Hg3PbS2Se2 in Pmm2, Amm2 order by rev-vdW-DF2 -> theoretical VBM–CBM gap 0.5 eV
C6Cl2N2S4 in P21/c, +2.4% biaxial strain in the (001) plane by DD-PBE0 -> theoretical VBM–CBM gap 2.1 eV
Ag3AsS4 in I-42m by r2SCANh -> theoretical VBM–CBM gap 1.4 eV
Zn2PbCs2S4 in C2/m, +1.6% biaxial strain in the (001) plane, other dimensions held by DFT-r2SCAN -> theoretical VBM–CBM gap 1.9 eV
In4SnTe7 in P-3m1 by rev-vdW-DF2 -> theoretical VBM–CBM gap 0.0 eV
BrI in Cmcm, -3% biaxial strain in the (001) plane, other dimensions held by HSE06+D3 -> theoretical VBM–CBM gap 2.2 eV
Sr2Pd3ZnGe4 in P-4m2, -1% uniaxial strain along [001] by DFT-r2SCAN -> theoretical VBM–CBM gap 0.0 eV
SiSn in P-4m2 by AM05 -> theoretical VBM–CBM gap 0.0 eV